DFT results

| formula | system | theory | remark | result |
|---|---|---|---|---|
| 2H-AlN | complex formed by a substitutional C impurity at the N site and a substitutional Ga impurity at the Al site (C_N–Ga_Al), charge 0, spin 1/2, about C1 symmetry, nucleus: Al with 3 N at 1.87 to 1.92 Å and 1 C at 1.95 Å, 1.95 Å from the atom with the most spin | HSE | - | ²⁷Al quadrupolar coupling constant 4.04 MHz; asymmetry parameter η 0.12; Voronoi atomic spin population ρ 0.026 electrons; p-orbital spin population in the atom's PAW sphere 0.011 electrons; d-projected spin magnetization within the atom's PAW sphere 0.008 electrons |
| sapphire (Al2O3) | complex formed by a substitutional Ga impurity at the Al site and a substitutional Si impurity at the Al site (Ga_Al–Si_Al), charge 0, spin 1/2, about C3 symmetry, nucleus: Al with 6 O at 1.84 to 2.01 Å, 3.31 Å from the atom with the most spin, mean of 3 alike | r2SCAN on HSE06 geometries | this charge is never the stable one | ²⁷Al quadrupolar coupling constant -4.99 MHz; Voronoi atomic spin population ρ 0.001 electrons |